DFT results

formula, symmetry, theory, formation energy [eV per atom]
TiOSe, P213, DFT (r2SCAN), -2.14
Y5Si2Sb2, Cmce, DFT (r2SCAN), -1.08